Simulation summary

Calculations on SrMg12 (I4/mmm) with DFT (r2SCAN) yield an avg. Bader vol. (Sr) of 23.2 Å^3 and an avg. Bader vol. (Mg) of 19.2 Å^3.